crystal  system  functional  tantalum–antimony distance for the 4 closest antimony neighbors [Å]
GaSb-I  Ta$_{Ga}$, neutral, 2 unpaired electrons  DFT (PBEsol)  2.69